PBEsol predicts that tetragonal BeZnSn2As4 (I-4) has a cell volume per atom of 23 Å³ per atom.
GW (G0W0@r2SCAN) predicts that tetragonal Sc2AlN3 (I4/mmm) (uniaxial strain ε = +1.5% along [001]) has a theoretical band gap E_g of 1.4 eV.